V3Ni13Cu2 intermetallic [Cmmm] by HSE06 → calculated electronic band gap 0.00 eV
titanium iron silicide (TiFeSi) [P-62m] by r2SCAN+rVV10 → calculated electronic band gap 0.00 eV
yttrium scandium magnesium silicide (YSc2Mg12Si) [P21/m] by r2SCAN → calculated electronic band gap 0.00 eV
magnesium aluminum tin nitride (MgAl2SnN4) [I-4] by r2SCANh → calculated electronic band gap 3.39 eV
lanthanum gadolinium tungsten oxide (La3GdW6O24) [P1] by HSE06 → calculated electronic band gap 5.32 eV
W2MgCN2 [P63/mmc] by r2SCAN → calculated electronic band gap 0.00 eV
TlGe52Bi [R3m] by r2SCANh → calculated electronic band gap 0.50 eV
silver aluminum sulfide (Ag3Al5S9) [C2] by HSE06 → calculated electronic band gap 2.92 eV
SnGaInHgP4 [I-4] by DD-r2SCANH with spin-orbit coupling → calculated electronic band gap 1.20 eV
technetium aluminum germanide (TcAlGe) [Cmcm] by r2SCAN → calculated electronic band gap 0.62 eV
YSbI6 [R3] by an optimally tuned hybrid with spin-orbit coupling → calculated electronic band gap 3.48 eV
Al2S3 [I41/amd] by HSE06+D3 → calculated electronic band gap 2.58 eV; vs experiment: Al2S3 (wurtzite): band gap 4.1 eV (298 K)
rubidium aluminum oxide (Rb5Al13O22) [R3] by HSE06 → calculated electronic band gap 4.67 eV
Rb7Ce4GdS12 [P2/m] by r2SCAN+rVV10 → calculated electronic band gap 0.00 eV
magnesium vanadium oxide (Mg6VO8) [Fm-3m] by r2SCAN+U → calculated electronic band gap 1.11 eV
Eu6ClF13 [P3] by HSE06 → calculated electronic band gap 0.00 eV
lithium magnesium tin phosphide (Li2Mg3SnP4) [I-42m] by HSE06 → calculated electronic band gap 2.30 eV
Sr2Ca2Be3(SO4)F12 [P-4m2] by r2SCAN → calculated electronic band gap 7.16 eV
Sr4Cd2As2Se3 [P63/mmc] by G0W0 with spin-orbit coupling → calculated electronic band gap 1.83 eV
Si3B4O12 [I-43d] by HSE06 → calculated electronic band gap 7.99 eV
MgGd2GeO6 [P21/c] by HSE06 → calculated electronic band gap 6.60 eV
Zn2TiGeN4 [I-4] by r2SCAN → calculated electronic band gap 2.84 eV
Al2GeS4 [P-3m1] by r2SCAN+D4 → calculated electronic band gap 1.57 eV
Th2Bi intermetallic [I4/mmm] by r2SCAN+rVV10 → calculated electronic band gap 0.00 eV